DFT results

Task: estimate the BEEF-vdW result for W at the Cu position (W<sub>Cu</sub>) in L10 AuCu (1 of 16 replaced).
Answer: substitutional energy 2.41 eV

Q: What does r2SCAN+D3(BJ)-ATM give for Zn at the Al position (Zn<sub>Al</sub>) (site 1 of 2) in aluminum titanate (Al<sub>2</sub>TiO<sub>5</sub>) (space group Cmc2<sub>1</sub>) (1 of 12 replaced) (remark: doubtful: the cell isn't fully relaxed)?
A: The substitutional energy is 6.34 eV.

Q: What does r2SCAN meta-GGA give for Ag substituting for In in AuCu4In (space group F-43m) (1 in 4)?
A: The substitutional energy is 0.41 eV.

Task: estimate the PET-OMat-S+D3(BJ) (machine-learned potential) result for Se at the I position (Se<sub>I</sub>) (site 2 of 3) in ordered TiBr<sub>0.5</sub>I<sub>2.5</sub> (space group Amm2) (1 of 20 replaced).
Answer: substitutional energy 0.34 eV

Task: estimate the MACE-MPA-0 (machine-learned potential) result for Au at the Rh position (Au<sub>Rh</sub>) in Zr<sub>4</sub>RhCu<sub>3</sub> (space group R-3m) (1 of 4 replaced).
Answer: substitutional energy 0.81 eV

Task: estimate the PET-OMat-S (machine-learned potential) result for Mg at the Cd position (Mg<sub>Cd</sub>) (site 3 of 4) in Cd<sub>4</sub>Hg<sub>3</sub>Te<sub>7</sub> (space group R3m) (1 of 12 replaced).
Answer: substitutional energy -0.82 eV

Task: estimate the rev-vdW-DF2 result for Li at the Pt position (Li<sub>Pt</sub>) in L1₂-ordered Pt<sub>3</sub>Ag (1 of 24 replaced) (remark: doubtful: it includes the strain energy of another functional's geometry).
Answer: substitutional energy -0.89 eV

Task: estimate the MS0 result for Te substituting for Sb (site 2 of 4) in In8PAs3Sb4 (space group Cm) (1 in 12) (remark: doubtful: it includes the strain energy of another functional's geometry).
Answer: substitutional energy -0.07 eV

Q: What does r2SCAN meta-GGA give for S at the N position (S<sub>N</sub>) in SrTaNO<sub>2</sub> (space group P4mm) (1 of 6 replaced)?
A: The substitutional energy is 0.33 eV.

Task: estimate the PET-OMAD-S+D3(BJ) (machine-learned potential) result for Zn at the Ga position (Zn<sub>Ga</sub>) (site 1 of 3) in ordered In<sub>0.25</sub>Ga<sub>0.75</sub>Te (space group P6<sub>3</sub>mc) (1 of 18 replaced).
Answer: substitutional energy 0.22 eV

Q: What does HSE06 hybrid DFT give for Mn substituting for Al in Ga2AlN3 (space group Cc) (1 in 6)?
A: The substitutional energy is 3.56 eV.

Task: estimate the SevenNet-0 (machine-learned potential) result for Cu at the Mg position (Cu<sub>Mg</sub>) in MgLa<sub>2</sub>GeO<sub>6</sub> (space group R-3) (1 of 4 replaced).
Answer: substitutional energy 4.72 eV

Task: estimate the MS-B86bl result for N at the C position (N<sub>C</sub>) (site 2 of 2) in TiMoC (space group R3m) (1 of 8 replaced).
Answer: substitutional energy -0.93 eV

Task: estimate the r2SCAN meta-GGA result for vanadium at the Mo position in wolframite-type magnesium molybdate (space group P2/c) (1 of 4 replaced).
Answer: substitutional energy 1.27 eV

Task: estimate the r2SCAN meta-GGA result for O at the F position (O<sub>F</sub>) (site 2 of 3) in CaCrF<sub>5</sub> (space group C2/c) (1 of 20 replaced).
Answer: substitutional energy 2.61 eV

Q: What does r2SCAN meta-GGA give for Cl at the S position (Cl<sub>S</sub>) (site 3 of 3) in Ba<sub>6</sub>PtS<sub>5</sub> (space group C2/m) (1 of 15 replaced)?
A: The substitutional energy is 0.39 eV.

Q: What does BEEF-vdW give for Ir at the Pt position (Ir<sub>Pt</sub>) in pyrite platinum pernitride (1 of 8 replaced)?
A: The substitutional energy is 0.12 eV.

Task: estimate the HSE06 hybrid DFT result for Re at the Ta position (Re<sub>Ta</sub>) in Sr<sub>2</sub>ScTaO<sub>6</sub> (space group C2/m) (1 of 4 replaced) (remark: doubtful: two programs disagree under PBEsol).
Answer: substitutional energy 5.66 eV

Q: What does DFT (PBEsol) give for Al at the Ga position (Al<sub>Ga</sub>) in Ti<sub>4</sub>Ru<sub>5</sub>Ga (space group P4/mmm) (1 of 4 replaced)?
A: The substitutional energy is -0.55 eV.

Q: What does DFT (PBEsol) give for Ta at the Hf position (Ta<sub>Hf</sub>) (next to 6 N) in Hf<sub>2</sub>VCN<sub>2</sub> (space group P3m1) (1 of 8 replaced) (remark: doubtful: the cells may differ in a second way, such as a distortion that only some of them made, so their differences needn't come from the stated change)?
A: The substitutional energy is 1.51 eV.

Q: What does mBEEF give for As substituting for P (next to 2 P and 2 W) in WP4 (space group C2/c) (1 in 24) (remark: doubtful: it includes the strain energy of another functional's geometry)?
A: The substitutional energy is 0.53 eV.

Q: What does DFT (PBEsol) give for Al substituting for In (12-fold site) in HfCoIn5 (space group P4/mmm) (1 in 20)?
A: The substitutional energy is -0.15 eV.

Task: estimate the HSE06 hybrid DFT result for S at the O position (S<sub>O</sub>) (2-fold site) in MgVO<sub>3</sub> (space group Cmcm) (1 of 24 replaced).
Answer: substitutional energy 3.56 eV

Q: What does r2SCAN meta-GGA give for Au substituting for Cu in Hf4RhCu (space group P4/mmm) (1 in 4)?
A: The substitutional energy is -0.92 eV.

Task: estimate the HSE06 hybrid DFT result for Bi at the Sn position (Bi<sub>Sn</sub>) (site 1 of 4) in ordered Sn<sub>0.4</sub>Ge<sub>0.6</sub> (space group Cm) (1 of 12 replaced).
Answer: substitutional energy 0.96 eV

Task: estimate the DFT (PBEsol) result for Si at the Sn position (Si<sub>Sn</sub>) in CZTSe (Cu<sub>2</sub>ZnSnSe<sub>4</sub>) (space group I-42m) (1 of 4 replaced).
Answer: substitutional energy -0.01 eV

Task: estimate the r2SCAN+D3(BJ) result for S at the O position (S<sub>O</sub>) (site 2 of 5) in Y<sub>2</sub>VO<sub>5</sub> (space group C2/c) (1 of 20 replaced).
Answer: substitutional energy 2.89 eV

Task: estimate the optB88-vdW result for As at the P position (As<sub>P</sub>) in H<sub>3</sub>Sn<sub>2</sub>PCO<sub>3</sub>Cl<sub>2</sub> (space group P-1) (1 of 4 replaced) (remark: doubtful: it includes the strain energy of another functional's geometry).
Answer: substitutional energy 3.52 eV

Task: estimate the r2SCAN meta-GGA result for Zn at the Cu position (Zn<sub>Cu</sub>) in Ca<sub>3</sub>Cu<sub>4</sub>Ga<sub>4</sub> (space group I-43m) (1 of 16 replaced).
Answer: substitutional energy 0.01 eV

Task: estimate the HSE06 hybrid DFT result for In at the Bi position (In<sub>Bi</sub>) (next to 3 Bi and 3 Se) in SnBiSe (space group P3m1) (1 of 8 replaced) (remark: doubtful: it includes the strain energy of another functional's geometry).
Answer: substitutional energy 0.34 eV

Task: estimate the rVV10 result for Pt substituting for Ga in β-GaSe (space group P63/mmc) (1 in 16) (remark: doubtful).
Answer: substitutional energy 1.69 eV

Q: What does HSE06 hybrid DFT give for B substituting for C in Mg2Rh6C (space group Fm-3m) (1 in 4)?
A: The substitutional energy is -0.84 eV.